1. orthorhombic Mg1 Mn4 Pd5 (space group Pmmm, No. 47): r²SCAN + spin-orbit coupling magnetic anisotropy energy density 0.17 MJ/m³, magnetocrystalline anisotropy energy 0.039 meV per magnetic atom
2. NbNi12Ga3 (space group P4/mmm): r²SCAN + spin-orbit coupling magnetic anisotropy energy density 0.13 MJ/m³, magnetocrystalline anisotropy energy 0.030 meV per magnetic atom
3. FeAgAl2 (space group P4/mmm): r²SCAN + spin-orbit coupling magnetic anisotropy energy density 0.092 MJ/m³, magnetocrystalline anisotropy energy 0.032 meV per magnetic atom
4. tetragonal Fe1 Ir2 Ta1 (space group P4/mmm, No. 123): r²SCAN + spin-orbit coupling magnetic anisotropy energy density 5.83 MJ/m³, magnetocrystalline anisotropy energy 2.1 meV per magnetic atom
5. HfFeB3 (space group Cmcm): r²SCAN + spin-orbit coupling magnetic anisotropy energy density 0.073 MJ/m³, magnetocrystalline anisotropy energy 0.021 meV per magnetic atom
6. tetragonal Nb1 Ni2 V1 (space group P4/mmm, No. 123): r²SCAN + spin-orbit coupling magnetic anisotropy energy density 0.11 MJ/m³, magnetocrystalline anisotropy energy 0.036 meV per magnetic atom
7. hexagonal Co6 Mg1 P4 (space group P-6m2, No. 187): r²SCAN + spin-orbit coupling magnetic anisotropy energy density 0.0071 MJ/m³, magnetocrystalline anisotropy energy 0.0009 meV per magnetic atom
8. Ti5FeIr6 (space group Immm): r²SCAN + spin-orbit coupling magnetic anisotropy energy density 0.34 MJ/m³, magnetocrystalline anisotropy energy 0.37 meV per magnetic atom
9. Fe2Rh (space group Cmmm): r²SCAN + spin-orbit coupling magnetic anisotropy energy density 0.55 MJ/m³, magnetocrystalline anisotropy energy 0.066 meV per magnetic atom, magnetocrystalline anisotropy field μ₀H_A 0.65 T, dimensionless magnetic hardness (κ) 0.39, upper bound on (BH)_max 757 kJ/m³
10. hexagonal Al3 Mn1 Pd2 Ti3 (space group P-62m, No. 189): r²SCAN + spin-orbit coupling magnetic anisotropy energy density -0.29 MJ/m³, magnetocrystalline anisotropy energy -0.062 meV per magnetic atom
11. tetragonal Co5 Sc4 Ta1 (space group P4/mmm, No. 123): r²SCAN + spin-orbit coupling magnetic anisotropy energy density -0.15 MJ/m³, magnetocrystalline anisotropy energy -0.030 meV per magnetic atom
12. La2Co5Ni5 (space group Pmmm): r²SCAN + spin-orbit coupling magnetic anisotropy energy density 0.43 MJ/m³, magnetocrystalline anisotropy energy 0.046 meV per magnetic atom, magnetocrystalline anisotropy field μ₀H_A 1.6 T, dimensionless magnetic hardness (κ) 1.10, upper bound on (BH)_max 88 kJ/m³